At the r2SCAN meta-GGA level, O at the Σ9 (221)[1-10] symmetric tilt grain boundary in bcc Mo (one solute atom per 0.89 nm²) (remark: not checked against measurements) shows an EFS^seg (interstitial site in bulk Mo, solute unmoved by the cleavage, negative = binding) of -3.80 eV.